Calculated properties

Formula	Space group	Method	Average phonon frequency [cm^-1]	Θ_D from the first moment of the phonon DOS [K]	Largest gap in the vibrational density of states (VDOS) [cm^-1]	E_ZPE [meV/atom]	Specific isochoric heat capacity c_v at T = 298 K [J g⁻¹ K⁻¹]
PtPdS2	Pmna	r2SCAN	242	465	86	45.1	0.238